When the Si(CH$_3$)$_3$(OH)* fragmentation step giving Si(CH$_3$)$_2$(OH)* + CH$_3$* on an Mo(110) slab is calculated with optB88-vdW//rev-vdW-DF2 (remark: the same calculation in rev-vdW-DF2 missed its lab check; the saddle is mainly another motion than the bond's breaking), the activation barrier from the adsorbed reactant is 0.76 eV and the energy of the transition state relative to the gas-phase reactant is -0.32 eV.

When conversion of the ring species cyclo[CH(CH$_2$CH$_3$)CH$_2$CH$_2$CH$_2$CH$_2$CH$_2$]* to cyclo[C(CH$_2$CH$_3$)CH$_2$CH$_2$CH$_2$CH$_2$CH$_2$]* with release of H* onto Ru(10-15) is calculated with optB88-vdW//rev-vdW-DF2 (remark: the same calculation in rev-vdW-DF2 missed its lab check), the activation barrier from the adsorbed reactant is 0.71 eV and the energy of the transition state relative to the gas-phase reactant is -0.50 eV.

When BF$_3$(a) → BF$_2$(a) + F(a) on the Rh(211) facet is calculated with RPBE//rev-vdW-DF2 (remark: the reactant is unbound in this method, so this means little), the activation barrier from the adsorbed reactant is 0.94 eV.